Crystal  Space group  System  Method  Density of states within about 0.2 eV of the Fermi energy [states/eV per atom]  Spin polarization ratio near the Fermi energy [%]  Maximum site-projected spin moment [μB]
Al3 Co1 Ni1  Imm2, no. 44  (010) facet, 5.5 Å thick  GGA-PBEsol  0.833  -22.82  1.007